formula, system, theory, theoretical band gap [eV], experimental value
anatase TiO2, at 6 gigapascals, GW (G₀W₀@PBE), 3.55, "TiO2 (anatase, I41/amd) at ambient pressure: band gap 3.15 eV"